Calculated properties

1. Y<sub>2</sub>RuNiGe<sub>4</sub> (Amm2, No. 38): SevenNet-0 (machine-learned potential) volume per atom 18.7 Å^3/atom
2. InAl3PAs3 (Pmm2), -2.4% uniaxial strain along [001], other dimensions held: DFT-HSE06 theoretical band gap 1.94 eV
3. C<sub>5</sub>H<sub>3</sub>I<sub>2</sub>N (Fmm2, No. 42), at p = 2 GPa: PBEsol+D3(BJ) harmonic mean of the directional hole effective masses 0.697 m₀
4. CsRb<sub>2</sub>TcO<sub>4</sub> (I-4, No. 82): DFT-PBEsol effective mass of electrons 1.42 m₀